First-principles data

According to HSE06, ordered Ca4NSbTe0.5Se0.5 [Amm2, No. 38] has a cell volume per atom of 25.5 Å^3/atom.